Simulation summary

According to optB88-vdW//rev-vdW-DF2, SiH3SiH2(ads) on F-precovered Ru(0001) with an F areal density of 11.8 × 10^14 cm⁻² (1.02 nm² cell) (remark: the same calculation in rev-vdW-DF2 missed its lab check on clean surfaces; an adsorbed state may be short-lived; an adsorbate has partly split) has a change in adsorption energy from the clean surface (positive if weaker) of 2.90 eV.
At the transition-state theory on r2SCAN+rVV10 level, the ligand transfer F* + SiCl2(CH3)2 → Cl* + SiFCl(CH3)2, which hands Cl to a top Ca atom (originally bonded to 7 F) on (111) CaF2 (1.52 nm² cell) (remark: this method missed its lab check on barriers; a lower path may exist) shows a log10 of the rate of crossing the barrier in s⁻¹ (from the gas at 1 Torr, per free site, 150 °C) of -0.8, a log10 of the rate of crossing the barrier in s⁻¹ (from the gas at 1 Torr, per free site, 250 °C) of -0.7, a log10 of the rate of crossing the barrier in s⁻¹ (from the gas at 1 Torr, per free site, 350 °C) of -0.5, a log10 of the rate constant of crossing the barrier in s⁻¹ (from the adsorbed state, 150 °C) of 6.0, a log10 of the rate constant of crossing the barrier in s⁻¹ (from the adsorbed state, 250 °C) of 7.1 and a log10 of the rate constant of crossing the barrier in s⁻¹ (from the adsorbed state, 350 °C) of 7.8.
According to r2SCAN+rVV10, the band of the symmetric C-H stretch of CH3 bonded to Ga (one mode per cell) at the reacting site before the step AlMe2* → AlMe* + Me* (earlier: AlMe3 monomer dissociates at its bond to Me) on bare surface of amorphous InGaZnO4 (1.2 nm² cell) (remark: one small patch, and a learned potential made the glass) has a mean length of the stretching bonds of 1.092 Å and a Cartesian force constant between the bond's two atoms (along the bond) of 30.7 eV/Å².
According to HSE06-D3(BJ)//r2SCAN+rVV10 with a ωB97M-V cluster correction, the reaction GeCl2(g) → GeCl2* (addition to dangling bonds; the Ge atom bridges the two sites) at two bonded surface atoms (bare Ge and bare Ge) on otherwise H-passivated Ge(110) surface (1.36 nm² cell) (remark: not checked against measurements) has a reaction energy (from the separated reactants to the product) of -0.77 eV.